First-principles data

- NbSi2 (space group No. 180), substitutional silver on the silicon site (AgSi), rich limits set by the pure elements or spontaneous vacancies, ignoring other compounds: PBEsol on r2SCAN geometries (remark: not checked against measurements) solution energy of Ag under Nb-rich conditions, relative to bulk Ag 1.24 eV, solution energy of Ag under Si-rich conditions, relative to bulk Ag 2.23 eV